Simulation summary

Compound & Case & Functional & Remark & Highest single-atom fluorine recoil energy in the target [eV] \\
\hline
fluorinated monoclinic HfO$_2$(-111) with 18.3 × 10¹⁴ F atoms/cm² & one impact of a neutral 25 eV Cl atom, straight down the normal, aimed 1.14 Å off the F atom sitting 1.0 Å above the top and 1.30 Å off the Hf atom sitting 0.5 Å below the top, slab at 0 K & r2SCAN molecular dynamics & one trajectory, not a mean & 4.91 \\